We ran r²SCAN on monoclinic YZnF₅ [C2/c] (temperature: 300 K) and found that its lattice thermal conductivity (kL) is 2.8 W/m-K, its kL (no isotope scattering) is 2.8 W/m-K, its κph with boundary scattering for 100 nm grains is 2.5 W/m-K, its lattice contribution to the thermal diffusivity is 1.1 mm²/s, its ρc_v is 2.48 MJ/(m³ K) and its heat-capacity-weighted phonon–phonon linewidth in per cent of frequency is 6.6.

When monoclinic HgZnS₂ [Cm] is calculated with r2SCAN+SOC (remark: The undoped crystal's own electrons and holes change the coefficient by 10 μV/K or more up to 10¹⁸ per cm³ at 900 K, and the second set's often at heavier doping and lower temperature too. Those values hang on the gap, and on giving electrons and holes the same relaxation time. r2SCAN usually makes a gap too narrow. HSE06 gives these bands a gap of 1.52 eV), the intrinsic Seebeck coefficient at 600 K with DOS scattering is -740 μV K⁻¹ and the intrinsic Seebeck coefficient at 900 K with DOS scattering is -486 μV K⁻¹.